Simulation summary

r2SCAN+rVV10 gives Gd-doped wurtzite Ga0.75Sc0.25N with Gd on 2.08% of cation sites (zero stress, one Ga35Sc12GdN48 SQS supercell, coherent switching path through the planar layered-hexagonal structure) a spontaneous polarization (half the charge switched along c) of 119.9 μC/cm², a mean travel of the anions relative to the cations of 1.212 Å and an effective charge of an anion over its travel of -3.00 e.

PBEsol predicts that Gd-doped wurtzite Al0.67Sc0.33N with Gd on 12.5% of cation sites (zero stress, one Al26Sc16Gd6N48 SQS supercell, coherent switching path through the planar layered-hexagonal structure) has a spontaneous polarization (half the charge switched along c) of 94.5 μC/cm².

r2SCAN+rVV10 predicts that ZnO in the wurtzite structure ((0001) film with εxx = εyy = -1% in the film plane, all dipoles reversed together via the layered hexagonal structure) has a spontaneous polarization (half the charge switched along c) of 90.0 μC/cm², a mean travel of the anions relative to the cations of 1.322 Å and an effective charge of an anion over its travel of -1.97 e.

LDA gives wurtzite AlN in which Zn replaces 6.25% of the cations and 2.08% of the N sites are left vacant for charge compensation (zero stress, one Al45Zn3N47 SQS supercell, coherent switching path through the planar layered-hexagonal structure) a spontaneous polarization (half the charge switched along c) of 129.8 μC/cm².

PBEsol predicts that Sc-doped wurtzite AlN with Sc on 45.8% of cation sites (zero stress, one Al26Sc22N48 SQS supercell, coherent switching path through the planar layered-hexagonal structure) has a spontaneous polarization (half the charge switched along c) of 84.2 μC/cm².

r²SCAN predicts that ZrO2 (polar orthorhombic Pca2₁) doped with Y on 6.25% of the cation sublattice and charge-balanced by vacancies on 1.56% of O sites (0 GPa, one Zr30Y2O63 quasirandom supercell, spatially uniform +P to −P switching, tetragonal pathway) has a spontaneous polarization (half the charge switched along c) of 46.2 μC/cm².

LDA predicts that Sc-doped wurtzite GaN with Sc on 33.3% of cation sites ((0001) film, +2% biaxial strain, Ga32Sc16N48 SQS cell, homogeneous polarization switching via the h-BN-like structure) has a spontaneous polarization (half the charge switched along c) of 106.6 μC/cm².

LDA predicts that wurtzite Al0.75Sc0.25N with Mg on 6.25% of the cation sites and compensating vacancies on 2.08% of the N sites (stress-free, one quasi-random Al33Sc12Mg3N47 cell, uniform polarization reversal through the layered hexagonal structure) has a spontaneous polarization (half the charge switched along c) of 106.7 μC/cm².